First-principles data

| formula | case | functional | remark | lg(k_f/s⁻¹), ZPE-corrected, at 125 °C | lg(k_f/s⁻¹), ZPE-corrected, at 400 °C | common logarithm of the zero-point-corrected back-reaction rate in s⁻¹ at 125 °C | common logarithm of the zero-point-corrected back-reaction rate in s⁻¹ at 400 °C |
|---|---|---|---|---|---|---|---|
| near-interface Si dangling bond with three C neighbours in SiO2 on the polar 4H-SiC surfaces | 0.8 Å into the 4H-SiC from interface 1, the Si face, (0001), of 4H-SiC against SiO2, total charge 0, reaction: Si• + H2O → Si-OH + H | HSE06 + transition-state theory with a kT/h prefactor | one path at one site in one model; the released atom ends up bonded, not free; not checked against measurements | -2.3 | 4.1 | -20.6 | -6.7 |